Crystal & Space group & Case & Theory & Remark & Result \\
\hline
titanium disilicide (TiSi2) & Fddd & isolated 1.24 nm thick (111) slab, a<b<c axis convention, 20 atomic layers, both sides ending in Si with the cut 0.28 Å above the next Si layer, ordered layer of adsorbed Cl (4.4 atoms/nm²) on the top surface, evaluated at 300 K for current along [10-1] & PBEsol on rescaled r²SCAN geometries & not checked against measurements & ballistic conductance per width (Fermi level shifted by -0.2 eV) 6.11 G₀/nm; ballistic conductance per width (Fermi level shifted by -0.1 eV) 5.80 G₀/nm; ballistic conductance per width (Fermi level shifted by +0.1 eV) 5.74 G₀/nm; ballistic conductance per width (Fermi level shifted by +0.2 eV) 5.62 G₀/nm \\
NbAs & I41md & free-standing 1.13 nm thick (112) film, 10 atomic layers, unlike faces with the top one Nb-terminated, with 3.2 H atoms/nm² adsorbed in an ordered layer on the top face, 300 K, current along [1-10] & r2SCAN & not checked against measurements; magnetic here, unlike the bulk, perhaps spuriously; functionals differ widely on its moments; very sensitive to the Fermi level & ballistic conductance per width 0.715 G₀/nm; ballistic conductance per cross-sectional area 0.0489 ×10¹⁵ S/m²; ratio to the bulk's ballistic conductance per area 0.870; ratio to the bulk's conductivity (at the same constant relaxation time) 0.236; share of the ballistic conductance in the majority spin channel 87 %; ratio to the clean film's ballistic conductance (along the same crystal direction) 1.01 \\
TaN & Fm-3m & free-standing 3.08 nm thick (100) film, 14 atomic layers, 300 K, current along [011] & r2SCAN & not checked against measurements; partly reconstructed from the ideal cut & ballistic conductance per width 58.9 G₀/nm; ballistic conductance per cross-sectional area 1.48 ×10¹⁵ S/m²; ratio to the bulk's ballistic conductance per area 0.900; ratio to the bulk's conductivity (at the same constant relaxation time) 0.760 \\
IrSi & Pnma & free-standing 1.26 nm thick (001) film, 16 atomic layers, both faces Si-terminated and cut 0.89 Å above the next Ir layer, 300 K, current along [100] & RPBE on rescaled r²SCAN geometries & not checked against measurements & ballistic conductance per width 3.08 G₀/nm; ballistic conductance per cross-sectional area 0.188 ×10¹⁵ S/m²; ratio to the bulk's ballistic conductance per area 0.953; ratio to the bulk's conductivity (at the same constant relaxation time) 0.696 \\